Calculated properties

| crystal | symmetry | system | method | result |
|---|---|---|---|---|
| cubic Y2O3 | Ia-3 | Fe on Y's site, charge -1, spin 2, on the Y site with 6 O at a mean 2.28 Å, about Ci symmetry | DFT-HSE06 | net spin on all the Fe atoms 3.77 electrons; net spin on all the O atoms 0.22 electrons; net spin on all the Y atoms 0.01 electrons |
| beta-Ga2O3 | C2/m | Fe on Ga's site next to N on O's site, charge +1, spin 5/2, on the Ga site with 6 O at a mean 2.00 Å and the O site with 3 Ga at a mean 1.87 Å, about Cs symmetry | r²SCAN on HSE06 geometries | net spin on all the Fe atoms 4.16 electrons; net spin on all the Ga atoms 0.04 electrons; net spin on all the N atoms 0.12 electrons; net spin on all the O atoms 0.68 electrons |